Computed values

formula	space group	system	functional	remark	substitution energy [eV]
anti-CdI2-type dititanium oxide	P-3m1, no. 164	H atom occupying an O lattice site, 1 in 9	LDA	doubtful: it includes the strain energy of another functional's geometry	5.03